Li4H8O4Br3Cl in Pm / PBEsol / bulk modulus 28 GPa
TaV2W3 in Cmmm / PET-OMat-S (machine-learned potential) / bulk modulus 238 GPa
Sc5AlN6 in P31m / PET-OMAD-S (machine-learned potential) / bulk modulus 164 GPa
Ta2NbC3 in Immm / PET-OMAD-S (machine-learned potential) / bulk modulus 297 GPa